Simulation summary

Compound  Space group  Case  Theory  Calculated bandgap [eV]
In2Ga4PAs5  Pmm2  -2.4% uniaxial strain along [001]  GW (G₀W₀@r²SCAN)  1.12